With HSE06, we obtain for Si on Al's site in theta-Al2O3 (C2/m) (charge 0, spin 1/2, on the Al site with 4 O at a mean 1.77 Å, about C1 symmetry, nucleus: O with 1 Si at 1.70 Å and 2 Al at 1.82 to 1.83 Å, 1.7 Å from the atom with the most spin) (remark: this charge is never the stable one) a net p spin on the atom (in its PAW sphere) of 0.064 electrons.